First-principles data

Tc on Al's site in alpha-Al2O3 (space group R-3c) (charge 0, spin 1, about C1 symmetry, nucleus: Al with 6 O at 1.83 to 1.98 Å, 3.27 Å from the atom with the most spin) was studied in r2SCAN on HSE06 geometries (remark: the isotropic part lacks core polarization), where its isotropic hyperfine parameter a for ²⁷Al equals 7.83 MHz and its ²⁷Al dipolar hyperfine coupling b (A_∥ = a_iso + 2b) equals 0.86 MHz.

Within PBEsol on HSE06 geometries, Ag_Al in w-AlN (charge +1, spin 3/2, about C3v symmetry, nucleus: Al with 4 N at 1.88 to 1.89 Å, 3.14 Å from the atom with the most spin, mean of 3 alike) (remark: the isotropic part lacks core polarization) is found to have an isotropic hyperfine parameter a for ²⁷Al of -2.84 MHz and a ²⁷Al dipolar hyperfine coupling b (A_∥ = a_iso + 2b) of 0.48 MHz.